Compound, System, Method, Remark, Enthalpy of mixing from the two-dimensional end members BiI3 and SbI3 of the same structure type [meV atom⁻¹]
BiSbI6, sheet, PBE, doubtful: it includes the strain energy of another functional's geometry, 0.124